DFT results

With DFT (PBEsol), we obtain for PbHg4S3Se2 (C2/m) a N(E) within ~0.2 eV of E_F of 0.185 states/eV per atom.

With DFT (r2SCAN), we obtain for tetragonal SrMgCdSi2 (P42/mmc) a N(E) within ~0.2 eV of E_F of 0.309 states/eV per atom, an arithmetic mean of the Voigt and Reuss shear moduli of 37.21 GPa, a Young's modulus (Voigt–Reuss–Hill average) of 92.10 GPa, a C11 of 119.2 GPa, a C12 of 15.78 GPa and a C13 of 37.68 GPa.

With DFT (LDA), we obtain for tetragonal RhPtCuAl6 (P4mm) a N(E) within ~0.2 eV of E_F of 0.437 states/eV per atom.

Calculations on orthorhombic TaW5Mo (Fmm2) with DFT (PBEsol) yield a N(E) within ~0.2 eV of E_F of 0.412 states/eV per atom, an arithmetic mean of the Voigt and Reuss shear moduli of 140.0 GPa, a Young's modulus (Voigt–Reuss–Hill average) of 363.3 GPa, a VRH Poisson's ratio of 0.298, a speed of sound (longitudinal, polycrystalline) of 5.213 km/s and a transverse wave speed c_T in a polycrystalline solid of 2.798 km/s.

Calculations on LaPd5 (F-43m) with DFT (PBEsol) yield a N(E) within ~0.2 eV of E_F of 0.879 states/eV per atom, an arithmetic mean of the Voigt and Reuss shear moduli of 42.98 GPa, a Young's modulus (Voigt–Reuss–Hill average) of 117.4 GPa, a C11 of 192.0 GPa, a C12 of 122.0 GPa and a C44 of 49.33 GPa.

Calculations on cubic Ir2HgGa (Fm-3m) with DFT (r2SCAN) yield a N(E) within ~0.2 eV of E_F of 0.312 states/eV per atom, an average v_F of 7.558 10⁵ m/s, an arithmetic mean of the Voigt and Reuss shear moduli of 12.36 GPa, a Young's modulus (Voigt–Reuss–Hill average) of 36.40 GPa, a C11 of 269.6 GPa and a C12 of 192.3 GPa.

Calculations on monoclinic LaLuCu2O5 (Cm) (uniaxial strain ε = +1.2% along [010]) with DFT (r2SCAN) yield a N(E) within ~0.2 eV of E_F of 0.277 states/eV per atom, an energy difference ΔE with respect to the unstrained lattice of 0.906 meV atom⁻¹ and a σ_uniaxial (tensile > 0) of 2.115 GPa.

With DFT (PBEsol), we obtain for orthorhombic SrPd2AsP3 (Imm2) (biaxially strained by +0.8% in the (010) plane) a N(E) within ~0.2 eV of E_F of 0.217 states/eV per atom, an energy difference ΔE with respect to the unstrained lattice of 1.440 meV atom⁻¹ and a mean biaxial stress (tension positive) of 1.353 GPa.

Calculations on orthorhombic RhPt2NiAl4 (Cmmm) with DFT (r2SCAN) yield a N(E) within ~0.2 eV of E_F of 0.368 states/eV per atom.

With TPSS, we obtain for CsKGa2Pb2 (P4mm) (remark: doubtful: the k-mesh, or the interpolation on it, may be too coarse) a N(E) within ~0.2 eV of E_F of 0.245 states/eV per atom.

Calculations on tetragonal Sr2Ir4CuSb3 (P-4m2) with hybrid DFT (HSE06) yield a N(E) within ~0.2 eV of E_F of 0.348 states/eV per atom.

With HISS, we obtain for tetragonal ordered MnSn0.5Ge0.5 (I4mm) (biaxially strained by +1% in the (001) plane) (remark: doubtful: the cells may be in different spin or electronic states, so their differences needn't come from the stated change) a N(E) within ~0.2 eV of E_F of 0.130 states/eV per atom, an energy difference ΔE with respect to the unstrained lattice of -25.57 meV atom⁻¹ and a mean biaxial stress (tension positive) of -0.471 GPa.